{"compound": "PbYbF4", "space_group": "I4_1/amd", "method": "hybrid DFT (HSE06)", "calculated band gap [eV]": 1.7}
{"compound": "AcCl3", "space_group": "P6_3/m", "method": "DFT (r2SCAN)", "calculated band gap [eV]": 5.6}
{"compound": "MgNi2Cl6", "space_group": "Fdd2", "method": "DFT (PBE)", "formation energy [eV/atom]": -1.0}
{"compound": "Zr2CoAl3", "space_group": "P6_3/mmc", "method": "DFT (r2SCAN)", "magnetic moment [μB/atom]": 0.4}
{"compound": "ZrRuSi", "space_group": "Pnma", "method": "DFT (r2SCAN)", "density [g/cm³]": 7.57, "energy above competing phases [meV/atom]": 15, "cohesive energy [eV/atom]": 6.54, "states at Fermi level [per eV per atom]": 0.31}
{"compound": "Ac2TiMoO6", "space_group": "P2_1/c", "method": "r²SCAN+U", "shear modulus [GPa]": 48, "Young's modulus [GPa]": 130}
{"compound": "CuHg2AsSe4", "space_group": "Cm", "method": "r²SCAN+rVV10", "volume [Å³/atom]": 25}
{"compound": "Ag2FeCrO4", "space_group": "P2/m", "method": "DFT (r2SCAN)", "density [g/cm³]": 6.63, "energy above competing phases [meV/atom]": 18, "cohesive energy [eV/atom]": 4.55}